According to r²SCAN, cleavage through a sheet of interstitial H in the (111) plane of Ir (Fm-3m) (7.82 H per nm² or 1 per 2 primitive cells of the plane, neutral cell, cut between atomic planes 2.22 Å apart, with H in the crystal before cleaving) (remark: estimated from the stress that remains) has an expansion normal to the sheet of 0.09 Å.
At the r²SCAN level, decohesion at a (111) layer of phosphorus atoms substituting for silicon in Si (silicon) (Fd-3m, No. 227) (P coverage 3.9 atoms nm⁻² or 1 per 2 primitive 1×1 cells of the plane, no net cell charge, cut through a 2.36 Å interlayer gap, P embedded in the bulk before separation) (remark: estimated from the stress that remains) shows an expansion normal to the sheet of -0.16 Å.